First-principles data

r²SCAN gives a Sn interstitial in dititanium nitride [P4_2/mnm] a Sn site moment, m(Sn) of 0.0 μB, a trace of the relaxation volume tensor of 21.3 Å3, a shortest tin-titanium distance of 2.38 Å and a shortest tin-nitrogen distance of 2.80 Å.